Computed values

compound & case & method & remark & average effective coordination number of In & average In–ligand distance in the first coordination shell [Å] & average Bader effective charge of In [e] & average change in bond vectors far from the dopants [Å] \\
\hline
a free-standing (10-10) film of 6 cation layers cut from wurtzite (P63mc) AlN & 3×2 cell, bare, doped with 1 In for Al per 92 Å² cell, dopants in the middle layers & r2SCAN+rVV10 & not checked against measurements & 4.0 & 2.096 & 1.54 & 0.01 \\